First-principles data

Task: estimate the RPBE//rev-vdW-DF2 result for the reaction (MeCp)* + O* → cyclo[C(CH2)CHCHCHCH]* + OH* on Ru(0001).
Answer: activation barrier from the separately adsorbed reactants 1.36 eV

Task: estimate the RPBE//rev-vdW-DF2 result for the reaction cyclo[C(CHCH)CHCHCHCH]* + O* → cyclo[C(CHCH)CCHCHCH]* + OH* on Rh(211).
Answer: activation barrier from the separately adsorbed reactants 1.41 eV

Q: What does RPBE//rev-vdW-DF2 give for the reaction step from MoO2Cl2* and SiH3* to MoO2Cl* and SiH3Cl* on the Mo(111) facet (remark: only an estimate, as no saddle converged)?
A: The activation barrier from the separately adsorbed reactants is 2.28 eV.

Q: What does RPBE//rev-vdW-DF2 give for the reaction cod* + O* → cyclo[CCH2CH2CHCHCH2CH2CH]* + OH* on Ir(211) (cod: 1,5-cyclooctadiene)?
A: The activation barrier from the separately adsorbed reactants is 1.55 eV.